Task: estimate the mBEEF result for PtAu2In (P4/mmm).
Answer: mean density of states in a window of roughly ±0.2 eV centred on E_F 0.450 states/eV per atom and mean Fermi speed 6.775 10⁵ m/s

Task: estimate the DFT (LDA) result for W2TiC3 (I4/mmm).
Answer: mean density of states in a window of roughly ±0.2 eV centred on E_F 0.401 states/eV per atom

Task: estimate the vdW-DF3-opt1 result for BaCuGa (P-6m2).
Answer: mean density of states in a window of roughly ±0.2 eV centred on E_F 0.821 states/eV per atom and mean Fermi speed 4.002 10⁵ m/s

Task: estimate the DFT-HSE06 result for Heusler ScPd2In (Fm-3m).
Answer: mean density of states in a window of roughly ±0.2 eV centred on E_F 0.394 states/eV per atom and mean Fermi speed 8.243 10⁵ m/s

Q: What does DFT-r2SCAN give for Pd2Si3 (P6_3/mmc) (under uniaxial strain of +2.4% in the [0001] direction)?
A: The mean density of states in a window of roughly ±0.2 eV centred on E_F is 0.265 states/eV per atom, the total energy per atom referenced to zero strain is 4.133 meV per atom and the uniaxial stress (tension positive) is 3.358 GPa.

Task: estimate the WC result for Ca2Co3Cu (R-3m) (at the lattice parameters of Ca2Co3Au).
Answer: mean density of states in a window of roughly ±0.2 eV centred on E_F 0.810 states/eV per atom, spin polarization around the Fermi energy -52.78 % and maximum site-projected spin moment 1.443 Bohr magnetons

Task: estimate the DFT-PBEsol result for Ga3AlN2Sb2 (Pmm2).
Answer: mean density of states in a window of roughly ±0.2 eV centred on E_F 0.302 states/eV per atom

Task: estimate the DFT (LDA) result for Cu3Au-type TaIr3 (at 8 GPa).
Answer: mean density of states in a window of roughly ±0.2 eV centred on E_F 0.348 states/eV per atom and mean Fermi speed 6.433 10⁵ m/s

Task: estimate the TPSS result for RuCu2Ag (F-43m).
Answer: mean density of states in a window of roughly ±0.2 eV centred on E_F 1.169 states/eV per atom, mean Fermi speed 1.736 10⁵ m/s, spin polarization around the Fermi energy -70.44 % and maximum site-projected spin moment 1.345 Bohr magnetons

Q: What does DFT-PBEsol give for SrZn3Si (I4mm) (remark: doubtful)?
A: The mean density of states in a window of roughly ±0.2 eV centred on E_F is 0.303 states/eV per atom.

Q: What does MS-B86bl give for CaLaNiCu (Amm2)?
A: The mean density of states in a window of roughly ±0.2 eV centred on E_F is 0.747 states/eV per atom and the mean Fermi speed is 3.431 10⁵ m/s.

Q: What does WC give for ScIrCoGa (F-43m)?
A: The mean density of states in a window of roughly ±0.2 eV centred on E_F is 0.267 states/eV per atom and the mean Fermi speed is 3.145 10⁵ m/s.

Q: What does WC give for Ag2Cu (P4/nmm)?
A: The mean density of states in a window of roughly ±0.2 eV centred on E_F is 0.279 states/eV per atom.

Q: What does AM05 give for Sc2RuIr (P4/mmm) (remark: doubtful)?
A: The mean density of states in a window of roughly ±0.2 eV centred on E_F is 0.471 states/eV per atom and the mean Fermi speed is 6.034 10⁵ m/s.

Task: estimate the r²SCAN+SOC result for Hf3Cu2Zn (P4/mmm).
Answer: mean density of states in a window of roughly ±0.2 eV centred on E_F 0.662 states/eV per atom, maximum site-projected spin moment 0.505 Bohr magnetons and maximum absolute site-resolved orbital moment m_orb 0.054 Bohr magnetons

Q: What does LAK give for ordered VW0.5Mo0.5 (Fm-3m)?
A: The mean density of states in a window of roughly ±0.2 eV centred on E_F is 0.882 states/eV per atom and the mean Fermi speed is 5.271 10⁵ m/s.

Q: What does PBEsol+SOC give for TaCrC (P3m1)?
A: The mean density of states in a window of roughly ±0.2 eV centred on E_F is 0.448 states/eV per atom.

Q: What does DFT-r2SCAN give for Ti3C (R-3c) (on the lattice of Ti3O)?
A: The mean density of states in a window of roughly ±0.2 eV centred on E_F is 0.684 states/eV per atom.

Q: What does rVV10 give for Bi2Te5 (C2/m)?
A: The mean density of states in a window of roughly ±0.2 eV centred on E_F is 0.218 states/eV per atom.

Q: What does DFT-HSE06 give for Ag3BiTe4 (C2/m)?
A: The mean density of states in a window of roughly ±0.2 eV centred on E_F is 0.292 states/eV per atom.

Q: What does MS0 give for AgGaTe2 (R3m) (on the lattice of AgInTe2)?
A: The mean density of states in a window of roughly ±0.2 eV centred on E_F is 0.254 states/eV per atom and the mean Fermi speed is 3.354 10⁵ m/s.

Q: What does DFT-PBEsol give for LaZrCo2Si2 (P-3m1) (-3% biaxial strain in (0001), no Poisson relaxation)?
A: The mean density of states in a window of roughly ±0.2 eV centred on E_F is 0.876 states/eV per atom, the total energy per atom referenced to zero strain is 31.36 meV per atom and the ⟨σ_∥⟩ (tension positive) is -10.03 GPa.

Q: What does MS2 give for IrPdCuGa (F-43m) (at 2.5 GPa)?
A: The mean density of states in a window of roughly ±0.2 eV centred on E_F is 0.354 states/eV per atom and the mean Fermi speed is 5.621 10⁵ m/s.

Q: What does r²SCAN+rVV10 give for Sc2Ni2Ge (Immm) ((010) plane strained biaxially by +1%)?
A: The mean density of states in a window of roughly ±0.2 eV centred on E_F is 0.668 states/eV per atom, the total energy per atom referenced to zero strain is 2.209 meV per atom and the ⟨σ_∥⟩ (tension positive) is 2.266 GPa.

Task: estimate the DFT-HSE06 result for CoInSi (P2_1/m) (+3% biaxial strain in (010), no Poisson relaxation).
Answer: mean density of states in a window of roughly ±0.2 eV centred on E_F 0.422 states/eV per atom, total energy per atom referenced to zero strain 23.93 meV per atom and ⟨σ_∥⟩ (tension positive) 7.743 GPa

Task: estimate the DFT-r2SCAN result for ZrRh2 (P6_3/mmc) (at the lattice parameters of NbRh2).
Answer: mean density of states in a window of roughly ±0.2 eV centred on E_F 0.470 states/eV per atom, direction-averaged Drude plasma frequency 3.693 eV, unscreened plasma energy in the basal plane 3.207 eV, unscreened plasma frequency along c 4.511 eV, direction-averaged resistivity scaling figure of merit (ρ_0λ) 16.32 10⁻¹⁶ Ω m² and resistivity–mean free path product in the basal plane 24.31 10⁻¹⁶ Ω m²

Q: What does LAK give for HfNbFe (Imma)?
A: The mean density of states in a window of roughly ±0.2 eV centred on E_F is 0.740 states/eV per atom.

Task: estimate the DFT-r2SCAN result for WV2S2Se4 (Cm) (at the lattice parameters of WMo2S2Se4).
Answer: mean density of states in a window of roughly ±0.2 eV centred on E_F 0.187 states/eV per atom, spin polarization around the Fermi energy -13.47 % and maximum site-projected spin moment 1.142 Bohr magnetons

Task: estimate the DFT-HSE06 result for Ti3MoSi2 (Fmm2).
Answer: mean density of states in a window of roughly ±0.2 eV centred on E_F 0.570 states/eV per atom

Task: estimate the DFT-r2SCAN result for BaRuFeSe6 (P312) (remark: doubtful: it relaxed to a cell whose proportions differ from the given one's by over 8%).
Answer: mean density of states in a window of roughly ±0.2 eV centred on E_F 0.432 states/eV per atom, spin polarization around the Fermi energy 23.60 %, C11 60.56 GPa, C12 45.40 GPa, C13 27.54 GPa and C33 46.28 GPa

Task: estimate the WC result for ZrTiTa2Mo6 (Amm2).
Answer: mean density of states in a window of roughly ±0.2 eV centred on E_F 0.868 states/eV per atom

Task: estimate the DFT-PBEsol result for IrSb2 (Fm-3m).
Answer: mean density of states in a window of roughly ±0.2 eV centred on E_F 0.478 states/eV per atom, mean Fermi speed 7.032 10⁵ m/s, direction-averaged Drude plasma frequency 5.668 eV and direction-averaged resistivity scaling figure of merit (ρ_0λ) 12.28 10⁻¹⁶ Ω m²